Simulation summary

compound; symmetry; case; theory; remark; E_vac − EF [eV]; observed
(110)-oriented LiIn surface; Pm-3m, No. 221; 4.7 Å film; DFT-PBEsol; -; 3.54; -
(110)-oriented MnPtAs surface; F-43m, No. 216; 6.3 Å film; DFT-PBE; -; 4.59; -
ThCd2; P6/mmm; (11-20) surface, 10.0 Å film; DFT (r2SCAN); -; 3.94; -
(10-11)-oriented In surface; R-3m, No. 166; 11.5 Å film; r2SCAN+D3(BJ); -; 3.79; In (I4/mmm): work function = 4.09 eV (polycrystal, photoelectric effect)
(100)-oriented TaNb3S8 surface; Cmmm, No. 65; 12.7 Å film; WC; -; 4.99; -
(001)-oriented AgCu surface; P4/nmm, No. 129; 7.2 Å film; DFT (LDA); -; 4.66; -
(100)-oriented LaPd2Ge2 surface; I4/mmm, No. 139; 6.5 Å film; DFT-PBEsol; -; 3.97; -
TiFe; -; film with its surfaces parallel to the (110) planes, about 12 Å thick; DFT (LDA); -; 4.68; -
CoNiSi4; R-3m; (11-20) surface, 7.5 Å film; DFT-PBE; -; 5.08; -
Bi; -; film with its surfaces parallel to the (0001) planes, about 8 Å thick, with Sb for the outermost Bi; hybrid DFT (HSE06); doubtful: the k-points may have missed a band edge, or a crossing of bands; 4.99; -
TaW; -; film with its surfaces parallel to the (100) planes, about 8 Å thick; AM05; -; 3.90; -
HfSTe; -; Va_Te[0] center in a sheet, under +2.4% of biaxial strain in its plane, 36-atom cell; DFT-PBE; doubtful; 4.45; -
(110)-oriented NiCuAl2 surface; P4/mmm, No. 123; 6.2 Å film; DFT (LDA); -; 4.79; -
HgSiCSe; -; Se_Si[0] center in a sheet, under +1.5% of biaxial strain in its plane, 36-atom cell; DFT-PBE; doubtful; 4.06; -
(010)-oriented Ni2SiGe surface; Pmc2_1, No. 26; 11.3 Å film; DFT (r2SCAN); -; 4.37; -
NiClI; R3m; sheet, 3 layers; PBE+D3(BJ); doubtful; 4.66; -
(100)-oriented RuC2 surface; Pmmn, No. 59; 6.4 Å film; r2SCAN+rVV10; -; 4.79; -
(0001)-oriented Sr3CrN3 surface; P6_3/m, No. 176; 13.0 Å film; DFT (LDA); doubtful: a reported test of magnetic order or of stability may not show what is said of it; 2.76; -
(111)-oriented body-centered cubic Mo surface; -; 4.5 Å film; BLYP; -; 3.14; work function = 4.3 eV (single crystal, (111) face, thermionic emission)
(110)-oriented CoPd2Ni surface; Pmm2, No. 25; 8.5 Å film; DFT-PBEsol; -; 5.13; -
rock-salt ScP; Fm-3m; (001) surface, 10.6 Å film; DFT (LDA); -; 4.65; -
Ga2AlNAs2; Imm2; (100) surface, 5.6 Å film; DFT-PBE; -; 4.59; -
(001)-oriented Co2P surface; Pnma, No. 62; 9.8 Å film; DFT-PBE; -; 4.69; -
(010)-oriented TiW2 surface; Cmmm, No. 65; 20.2 Å film; DFT-PBE; -; 4.54; -
Ni3CuSn2; P-6m2; (11-20) surface, 8.6 Å film; DFT-PBE; -; 4.45; -
MoSTe; R3m, No. 160; 2D slab, 2 layers; r2SCAN+D3(BJ); doubtful; 6.00; -
Al2NP; R-3m; (10-10) surface, 5.5 Å film; PBE+D3(BJ); -; 4.56; -
(001)-oriented rock-salt HfC surface; -; 7.0 Å film; DFT-PBE; -; 3.91; HfC (Fm-3m): work function = 3.4 eV
In2CuIrSn2; R-3m; (11-20) surface, 4.5 Å film; DFT (LDA); -; 4.58; -
WMo2; -; (010) film, about 9 Å thick ({110} on the underlying cubic axes); DFT-PBEsol; -; 4.79; -
Fe2O3; R-3c; (0001) surface, 6.6 Å film; DFT-PBEsol; -; 4.09; Fe2O3 (α, R-3c): work function = 4.5 eV (single crystal, (0001) face, ion-bombarded surface)
HfTe2; P-3m1, No. 164; 2D slab, 2 layers; PBE+D3(BJ); -; 4.75; -